| formula | space group | functional | result |
|---|---|---|---|
| (NO)(PF6) (nitrosonium hexafluorophosphate) | Pc, No. 7 | r2SCAN+rVV10 | incompressibility 23 GPa |
| In2NbS2 | P63/mmc, No. 194 | r2SCAN, from the optical spectrum | Drude plasma energy ħω_p 4.92 eV |
| Cs6TlGaSb4(011) | P21/m, No. 11 | r²SCAN | surface energy γ 0.17 J m-2 |
| AlB2-type lutetium diboride | P6/mmm, No. 191 | r²SCAN | majority-minus-minority spin polarisation of the current 0.00 %; smallest principal plasma frequency 5.67 eV; ωp (maximum over directions) 5.93 eV; resistivity–mean free path product 10.9 10⁻¹⁶ Ω m²; best-axis ρλ product 10.3 10⁻¹⁶ Ω m²; resistivity times electron mean free path along the axis where the product is largest 12.4 10⁻¹⁶ Ω m² |